Computed values

| crystal | symmetry | system | method | result |
|---|---|---|---|---|
| 4H-SiC | - | fluorine substituting for carbon next to vanadium substituting for silicon, 4H polytype, charge 0, spin 1, on the hexagonal site of Si and the quasi-cubic site of C, about Cs symmetry, nucleus: C with 3 Si at 1.85 to 1.86 Å and 1 V at 1.99 Å, 1.99 Å from the atom with the most spin | HSE06 | carbon-13 contact hyperfine coupling -13.0 MHz; dipolar part of the ¹³C hyperfine interaction, (A∥ − A_iso)/2 -0.46 MHz; net spin within the atom's Voronoi cell -0.016 electrons; atomic s spin population ρ_s (PAW sphere) -0.004 electrons; site-projected net spin of p character (PAW sphere) -0.023 electrons |
| C | Fd-3m | Sn on C's site next to a vacancy of C, charge -1, spin 1/2, about C2h symmetry, nucleus: C with 3 C at 1.51 Å and 1 Sn at 2.08 Å, 2.84 Å from the atom with the most spin, mean of 2 alike | DD-PBE0 on HSE06 geometries | carbon-13 contact hyperfine coupling -8.96 MHz; dipolar part of the ¹³C hyperfine interaction, (A∥ − A_iso)/2 -0.88 MHz; net spin within the atom's Voronoi cell -0.008 electrons |